Simulation summary

HSE06-D3(BJ)//r2SCAN+rVV10 predicts that the reaction PH3(g) → PH2* + H* (dissociative adsorption; PH2 goes to the Si atom and H to the As atom) at the two atoms of one dimer (bare Si and bare As) on 2×1 reconstruction of the clean Si(001) surface (A = 2.36 nm² per surface cell) (remark: r2SCAN+rVV10 missed its lab check on barriers; a higher saddle may lie on the way; its electronic state is in doubt) has an apparent activation energy (TS relative to the separated reactants) of 0.01 eV and a reverse reaction barrier of 1.18 eV.
optB88-vdW//r2SCAN+rVV10 gives the reaction Ru(EtCp)(dmpd) → C14H19Ru* + H* (by C-H scission; Ru(EtCp)(dmpd) = (2,4-dimethylpentadienyl)(ethylcyclopentadienyl)ruthenium) at a full inhibitor layer of butanal (bound by butanal → C4H7O* + ½ H2; 3.8 per nm²) on bare Ru(0001) (1.57 nm² cell) (remark: not checked against measurements) an apparent barrier (transition state vs. separated reactants) of 0.58 eV, an activation energy from the adsorbed state of 1.43 eV, a TS energy on the inhibited surface relative to that on the uninhibited surface, each at its best site of 1.62 eV and a ΔE, separated reactants → adsorbed products of 0.40 eV.
r2SCAN+rVV10 gives the reaction [CHO2]* + MoCl5 → Cl* + [CHO2]MoCl4* at a full inhibitor layer of HCOOH (bound by HCOOH + OH* → CHO2* + H2O; 4.5 per nm²), less one molecule per cell, on amorphous Al2O3 with 7.2 OH per nm² (1.11 nm² cell) (remark: not checked against measurements; one patch of a glass that a learned potential made; the slab has a lower form) an apparent barrier (transition state vs. separated reactants) of 0.01 eV and an activation energy from the adsorbed state of 1.51 eV.
ωB97M-V//r2SCAN+rVV10 predicts that the reaction [C2H3O2]* + Mo(cht)(CO)3 → [C2H3O2]Mo(cht)(CO)2* + CO (Mo(cht)(CO)3 = tricarbonyl(cycloheptatriene)molybdenum) at a full inhibitor layer of acetic acid (bound by AcOH + OH* → C2H3O2* + H2O; 3.4 per nm²), less one molecule per cell, on amorphous SiO2 with 4.1 OH per nm² (1.45 nm² cell) (remark: not checked against measurements; an unconfirmed saddle; one patch of a glass that a learned potential made; the slab has a lower form) has an apparent barrier (transition state vs. separated reactants) of 0.79 eV and an activation energy from the adsorbed state of 1.62 eV.
r2SCAN on r2SCAN+rVV10 geometries gives the reaction Si-O + HF → Si-F + H-O of one molecule with one Si-O bond in borophosphosilicate glass (Si₂₈B₆P₄O₇₅, B:P:Si = 3:2:14) (lowest value found among bonds of this type) (remark: barely checked against measurements; the glass is a bond-switching model; probably about 0.2 eV too low, to judge by coupled cluster on molecules) a reaction barrier measured from the free molecule and the empty glass of 0.63 eV.
ωB97M-V//r2SCAN+rVV10 gives the reaction O-H* + Ru(EtCp)2 → O-Ru(EtCp)* + EtCpH (Ru(EtCp)2 = bis(ethylcyclopentadienyl)ruthenium) at a full inhibitor layer of aniline (bound by aniline + OH* → C6H6N* + H2O; 3.9 per nm²), less one molecule per cell, on a-Ta₂O₅ (4.7 OH/nm²) (A = 1.27 nm² per cell) (remark: not checked against measurements; from a constrained structure, not a true saddle; one patch of a glass that a learned potential made; the slab has a lower form) an apparent barrier (transition state vs. separated reactants) of 0.42 eV and a TS energy on the inhibited surface relative to that on the uninhibited surface, each at its best site of 0.17 eV.
rev-vdW-DF2//r2SCAN+rVV10 gives the reaction MoO2Cl2 → MoOCl2* + O* at a full inhibitor layer of butanethiol (bound by BuSH → C4H9* + S* + ½ H2; 2.7 per nm²) on clean W(110) (A = 1.48 nm² per cell) (remark: not checked against measurements; from a constrained structure, not a true saddle; the inhibitors move aside, over an unknown barrier) an apparent barrier (transition state vs. separated reactants) of -2.84 eV and a TS energy on the inhibited surface relative to that on the uninhibited surface, each at its best site of 1.53 eV.
optB88-vdW//r2SCAN+rVV10 gives the reaction [C4H10O3Si]H* + RuO4 → [C4H10O3Si]ORuO2(OH)* at a full inhibitor layer of butyltrihydroxysilane (bound by Si(nBu)(OH)3 + NH2* → SiC4H11O3* + NH3; 3.4 per nm²) on amorphous Si3N4 with 4.3 NH2 and 4.3 NH per nm² (1.16 nm² cell) (remark: not checked against measurements; its edge-sharing tetrahedra may be unusually reactive; one patch of a glass that a learned potential made; the slab has a lower form) an apparent barrier (transition state vs. separated reactants) of 0.41 eV, an activation energy from the adsorbed state of 0.94 eV and a ΔE, separated reactants → adsorbed products of -1.12 eV.
ωB97M-V//r2SCAN+rVV10 gives the reaction [C4H10N]* + HfCl4 → Cl* + [C4H10N]HfCl3 at a full inhibitor layer of butylamine (bound by BuNH2 + OH* → C4H10N* + H2O; 4.2 per nm²), less one molecule per cell, on amorphous HfO2 with 6.7 OH per nm² (1.19 nm² cell) (remark: not checked against measurements; from a constrained structure, not a true saddle; one patch of a glass that a learned potential made; the constraint may raise the top; the products lie above the transition state) an apparent barrier (transition state vs. separated reactants) of -1.19 eV.
rev-vdW-DF2 on r2SCAN+rVV10 geometries gives the reaction Al-N + NH3 → Al-NH2 + H-N of one molecule with one Al-N bond in glassy AlN (lowest value found among bonds of this type) (remark: barely checked against measurements; a learned potential made the glass; probably about 0.2 eV too low, to judge by coupled cluster on molecules; the search is unsure in glasses with a metal; the molecule may have easier ways to react; the attacked bond doesn't fully break) a reaction barrier measured from the free molecule and the empty glass of 0.15 eV.
r2SCAN+rVV10 gives the reaction Si-C + HF → Si-F + H-C of one molecule with one Si-C bond in organosilicate glass (SiCOH) with 25% of its bridges as Si-CH₂-Si (Si₃₂C₁₆O₄₈H₃₂ model) (single site chosen for a low-energy transition state: bond length 1.86 Å, Si under attack with 2 O and 2 C neighbors, departing C with 2 H and 2 Si neighbors and angles to the bond of 105°, 106° and 126°) (remark: barely checked against measurements; the glass is a bond-switching model; probably about 0.2 eV too low, to judge by coupled cluster on molecules) a reaction barrier measured from the free molecule and the empty glass of 1.13 eV and a barrier to reaction from the molecule's energetically most favourable state beside the bond of 1.59 eV.
rev-vdW-DF2 on r2SCAN+rVV10 geometries predicts that the reaction Si-O + HCl → Si-Cl + H-O of one molecule with one Si-O bond in amorphous organosilicate dielectric (SiCOH) averaging 0.33 methyl groups per silicon atom (simulated as Si₃₀C₁₀O₅₅H₃₀) (site selected as typical, Si–O distance 1.63 Å, first shell of 3 O and 1 C for the attacked Si and 2 Si for the leaving O, Si–O–Si = 144°) (remark: barely checked against measurements; the glass is a bond-switching model; probably about 0.2 eV too low, to judge by coupled cluster on molecules; the highest of 2 saddles) has a reaction barrier measured from the free molecule and the empty glass of 1.53 eV and a barrier to reaction from the molecule's energetically most favourable state beside the bond of 1.22 eV.
optB88-vdW//r2SCAN+rVV10 gives the reaction MoO2Cl2 → MoOCl2* + O* on pristine Si–Co–Si trilayer-terminated CoSi₂(111) (A = 1.10 nm² per cell) (remark: r2SCAN+rVV10 missed its lab check on barriers; a higher saddle may lie on the way; other bonds change too) an apparent barrier (transition state vs. separated reactants) of -1.94 eV.
PBE0-D3(BJ) on r2SCAN+rVV10 geometries gives the reaction P=O + HF → P(F)-OH of one molecule with one P=O bond in phosphosilicate glass with one P to eight Si (modelled as Si32P4O74) (at one 1.46 Å bond picked as typical, with the attacked P bonded to 4 O, and the double bond's O to 1 P) (remark: barely checked against measurements; the glass is a bond-switching model; probably about 0.2 eV too low, to judge by coupled cluster on molecules) a reaction barrier measured from the free molecule and the empty glass of 0.72 eV and a barrier to reaction from the molecule's energetically most favourable state beside the bond of 1.25 eV.
r2SCAN+rVV10 predicts that the reaction MoOF4 → MoOF3* + F* at a full inhibitor layer of (dimethylamino)trimethylsilane (bound by SiMe3(NMe2) → SiC5H14N* + ½ H2; 2.0 per nm²) on bare Mo(110) (1.54 nm² cell) (remark: not checked against measurements; the inhibitors move aside, over an unknown barrier) has an apparent barrier (transition state vs. separated reactants) of -3.65 eV, an activation energy from the adsorbed state of 0.13 eV and a ΔE, separated reactants → adsorbed products of -3.80 eV.
optB88-vdW//r2SCAN+rVV10 gives the reaction MoCl5 → MoCl4* + Cl* at a full inhibitor layer of acetylacetone (enol) (bound by Hacac → C5H7O2* + ½ H2; 3.4 per nm²), less one molecule per cell, on bare TiN(100) slab (A = 1.78 nm² per cell) (remark: not checked against measurements; an unconfirmed saddle) an apparent barrier (transition state vs. separated reactants) of -2.62 eV, an activation energy from the adsorbed state of 0.34 eV and a TS energy on the inhibited surface relative to that on the uninhibited surface, each at its best site of 2.45 eV.